Computed values

crystal, symmetry, system, method, hole mass (harmonic mean over directions) [m_e]
Ba₂NF, P3̄m1, biaxially strained by +3% in the (0001) plane, PW91, 2.835